Within r2SCAN meta-GGA, AlCr₃Si₅ [C2] is found to have a root-mean-square Fermi velocity of 2.23 10⁵ m/s.
Ag₂Ba₃Ge₂Te [R3̄m] was studied in r2SCAN meta-GGA, where its root-mean-square Fermi velocity equals 3.66 10⁵ m/s and its ratio of the middle to the lowest plasma frequency equals 7.8.